Computed values

- cyclo[CH(O)CHCHCH2CHCH]* + O* → cyclo[CH(O)CHCHCHCHCH]* + OH* on Ir(100): RPBE//rev-vdW-DF2 (remark: not checked against measurements) reaction energy with each species adsorbed separately -0.25 eV
- AlH3(N(CH3)3)* decomposition to AlH3* and N(CH3)3* on the aluminum-terminated (100) surface of NiAl: r²SCAN+rVV10//rev-vdW-DF2 (remark: this method puts whole depositions too far uphill) reaction energy with each species adsorbed separately 0.23 eV
- reaction SiH3Cl* → SiH3* + Cl* on Si-terminated IrSi(011) (axes b < a < c) precovered with 8.9 Cl per nm², 1.57 nm² cell: r²SCAN+rVV10//rev-vdW-DF2 (remark: not checked against measurements) reaction energy with each species adsorbed separately -0.72 eV
- SiH3Cl* → SiH2Cl* + H* on the Si-terminated NbSi2(10-12) surface with 7.8 CH3/nm² preadsorbed, 1.53 nm² cell: rev-vdW-DF2 (remark: not checked against measurements; the surface itself rearranges; the layer rearranges into a higher form than its reference, and a lower one may exist; may include a further rebuilding of the surface) reaction energy with each species adsorbed separately -0.51 eV
- the reaction SiClF3* → SiF3* + Cl* on Si-terminated HfSi(210) (axes b < c < a): RPBE//rev-vdW-DF2 (remark: not checked against measurements) reaction energy with each species adsorbed separately -1.13 eV
- F-terminated α-Al2O3(0001) (15.3 F/nm²), ligand transfer F* + BI3 → I* + BFI2, which hands I to a top Al atom (originally bonded to 3 O and 3 F), 1.37 nm² cell: rev-vdW-DF2//r²SCAN+rVV10 (remark: not checked against measurements; a surface atom is also pulled from its site) reaction energy from the separated reactants to the adsorbed products, before desorption 1.49 eV
- reaction AlH3(N(CH3)3)* → AlH2(N(CH3)3)* + H* on Al-terminated D023-ZrAl3(110): rev-vdW-DF2 (remark: this method puts whole depositions too far uphill) reaction energy with each species adsorbed separately -0.10 eV
- H-terminated Ge(110) (one H per surface Ge atom), etch step (*Ge)(*GeH)GeBr2 + HBr(g) → (*Ge)GeBr3 + *GeH2 (HBr breaking the Ge-Ge chain bond; once the site has reacted with 1 HBr), 1.36 nm² cell: HSE06-D3(BJ)//r²SCAN+rVV10 with a ωB97M-V cluster correction (remark: not checked against measurements; other bonds change too) energy of the product state with respect to the non-interacting reactants 0.05 eV